Task: estimate the PBE0-D3(BJ) result for the gas-phase reaction WF3 → WF2 + F.
Answer: W-F bond length to the leaving ligand in the reactant 1.859 angstrom, total Wiberg-Mayer bond order to the leaving ligand 0.81, relaxed force constant of the bond that breaks 470 N/m, sum of Bader atomic charges over the leaving ligand in the reactant -0.67 e and non-ZPE-corrected dissociation energy to fragments in their unrelaxed geometries 614 kJ/mol

Task: estimate the r²SCAN + Boltzmann transport result for iridium oxide (IrO2) (P42/mnm, no. 136) (remark: this method missed its lab check).
Answer: λ_a at 295 K, electron mean free path from (ρλ)_a/ρ_ph,a 14.8 nm, c-axis electron mean free path at 295 K, ρλ/ρ_ph 13.3 nm, current-weighted electron MFP along a at 295 K 17.0 nm and c-axis electron mean free path at 295 K (current-weighted average) 13.9 nm

Q: What does rev-vdW-DF2//r²SCAN+rVV10 give for the reaction H* + H* → H2(g) (recombinative desorption) at an adatom and the nearest rest atom (Ge-H and Ge-H) on otherwise clean Si(111)-2×2 with adatoms (1.54 nm² cell) (remark: r2SCAN+rVV10 missed its lab check on barriers; its electronic state is in doubt)?
A: The activation energy is 1.77 eV and the reverse barrier from the adsorbed products is 0.74 eV.

Task: estimate the r2SCAN result for Sc-substituted wurtzite AlN (50% of all cation sites) with neighboring c-plane cation layers filled one by one (Al24Sc24N48 supercell, zero stress) (remark: the same calculation in r2SCAN+rVV10 missed its lab check).
Answer: squared thickness-mode coupling factor k_t² 10.4 %

Task: estimate the r2SCAN result for a substitutional Ru impurity at the Zr site in monoclinic zirconium dioxide (spin state with total moment 1 μB for defect charge -3 and 0 μB for defect charge -4, metastable form of the defect at charge -4) (remark: one charge is never the lowest (negative U); it has rearranged away from the named sites; this method missed its lab check).
Answer: (4-/3-) CTL above the VBM 4.13 eV and (4-/3-) CTL below the CBM 0.02 eV

Task: estimate the r2SCAN result for a Ga atom (bonded to 4 O; 3.69 Å from the defect) at an O vacancy (charge 0; the missing O was bonded to 2 Ga and 1 Zn; nearest metals Ga at 1.6 Å, Ga at 1.6 Å, Zn at 2.4 Å, Zn at 3.2 Å and Zn at 3.6 Å) in amorphous oxide with a metal composition of In:Ga:Zn = 1:1:2 (remark: not checked against measurements; a learned potential made the glass; with the core hole its sign may differ).
Answer: initial-state ΔBE(Ga 1s) vs. the Ga mean in the defect-free film -0.09 eV and initial-state contribution to the Ga 1s binding energy shift, referenced to the same atom with no defect present -0.01 eV

Q: What does PBEsol on HSE06 geometries give for a substitutional Cr impurity at the Si site in 4H-silicon carbide (P63mc, no. 186) (4H polytype, charge -1, spin 3/2, on the quasi-cubic site of Si, about Cs symmetry, nucleus: C with 3 Si at 1.83 to 1.86 Å and 1 Cr at 2.00 Å, 2.0 Å from the atom with the most spin, mean of 2 alike)?
A: The ¹³C Fermi contact term a is -11.2 MHz, the dipolar part of the ¹³C hyperfine interaction, (A∥ − A_iso)/2 is -0.90 MHz and the Voronoi spin population of the atom is 0.000 electrons.

Task: estimate the PBEsol ΔSCF on r²SCAN+rVV10 geometries result for an S atom (bonded to H and C, and to Si of the surface) of intact adsorbed MeSH on dried a-SiO2 with strained, exposed Si atoms and 1.4 free OH groups per nm² (areal coverage of 0.69 per square nanometer) (remark: its lab check passed, but had no case like this; one small patch, and a learned potential made the glass; the surface is metastable, as it has a lower form).
Answer: S 2p3/2 BE (vs. E_vac of the adsorbate-free surface, one-point calibration to experiment) 171.13 eV

Task: estimate the PBEsol result for silver at the Σ17 (410)[001] symmetric tilt boundary in face-centered cubic copper (solute concentration at the boundary of 1 atom/0.79 nm²) (remark: only its sign in r2SCAN was checked against measurements).
Answer: Rice-Wang change in cleavage work per impurity atom (negative when embrittling), impurity at its minimum-energy site on either cleaved surface 0.06 eV

Q: What does PBEsol on HSE06 geometries give for a complex of a substitutional Y impurity at the Hf site and an O vacancy in baddeleyite-type hafnia (charge 0, spin 1/2, on the O site with 3 Hf at a mean 2.08 Å, about C1 symmetry, nucleus: Hf with 6 O at 2.04 to 2.23 Å, 3.45 Å from the atom with the most spin)?
A: The Voronoi spin population of the atom is 0.203 electrons.

Task: estimate the ωB97X-D3(BJ) result for the gas-phase InCl3 + Al(C2H5)3 ligand-exchange product complex before dissociation into In(C2H5)Cl2 and Al(C2H5)2Cl (singlet state).
Answer: Al–Cl distance (bond formed in the reaction) 2.30 angstrom and Mayer bond index of the Al-Cl bond that the reaction creates 0.67

Q: What does ωB97M-V//ωB97X-D3(BJ) give for the gas-phase dissociation Si(nPr)Cl2 → SiCl2 + nPr (remark: not checked against measurements)?
A: The BDE at 0 K is 1.78 eV.

Task: estimate the PBEsol result for Cu substituting for Al at the Σ3 (111)[1-10] symmetric tilt grain boundary in IrAl with the CsCl structure (solute concentration at the boundary of 1 atom/0.62 nm²) (remark: not checked against measurements; the fracture surfaces are metastable).
Answer: Rice-Wang change in cleavage work per impurity atom (negative when embrittling), impurity at its minimum-energy site on either cleaved surface 0.05 eV

Task: estimate the r2SCAN result for interstitial hydrogen in low-density amorphous InGaZnO4 (5.53 g/cm³) (charge state +1, H forms a hydroxyl on an O with one Zn (1.98 Å) and two In neighbours (2.15, 2.49 Å), nearest other O 1.55 Å from H) (remark: a learned potential made the glass; this method's wavenumbers just missed their lab check).
Answer: harmonic wavenumber of the O–H stretching mode 2668 1/cm, d(O–H) 1.020 angstrom and q_Bader(H) 0.62 e

Task: estimate the a mean-field microkinetic model on RPBE//rev-vdW-DF2 (worse than guessing on published processes) result for the Rh(CH2CHCH2)(CO)2/H2O thermal ALD process for Rh on Rh(111) (doses: 10 Pa for 2 s then 100 Pa for 10 s, with 5 s purges) (remark: this model missed its lab check; the model has no sink for the precursor's carbon, so any that stays limits growth; unlimited, CVD-like growth from an endless supply of gas, with solid C favoured).
Answer: net growth per cycle (GPC) of Rh at 200 °C 0.59 atoms/nm², net growth per cycle (GPC) of Rh at 300 °C 64 atoms/nm² and net growth per cycle (GPC) of Rh at 400 °C 360 atoms/nm²

Q: What does binary-encounter-Bethe (BEB) theory on Hartree-Fock orbitals with an ωB97M-V threshold give for gaseous MoO2MeCl (name: chloro(methyl)dioxomolybdenum) (remark: not checked against measurements; Hartree-Fock's electronic state may differ from DFT's)?
A: The total electron ionization cross section at 12 eV is 0.0415 Å², the total electron ionization cross section at 15 eV is 0.616 Å², the total electron ionization cross section at 20 eV is 2.98 Å², the total electron ionization cross section at 30 eV is 6.80 Å², the total electron ionization cross section at 50 eV is 10.3 Å² and the total electron ionization cross section at 70 eV is 11.4 Å².